Calculations on Cs3I2ORb (Immm, orthorhombic) (biaxially strained by +2% in the (001) plane) with HSE06 hybrid DFT yield a calculated band gap of 2.03 eV.
With r2SCAN meta-GGA, we obtain for strontium metatantalate (C2/m, monoclinic) an electron effective mass of 1.15 m_e.
With PET-OMat-S (machine-learned potential), we obtain for BiIZn2 (P4/mmm, tetragonal) a volume of 27.1 Å³/atom.
Calculations on SnSi5N8 (Pm) with GW (G0W0@r2SCAN) yield an onset of strong absorption (10 per μm) of 6.163 eV, a reflectance at 589 nm of 10.68 %, a refractive index at 589 nm of 1.971, an extinction coefficient at 589 nm of 0.000, a refractive index at 193 nm of 2.365 and an extinction coefficient at 193 nm of 0.205.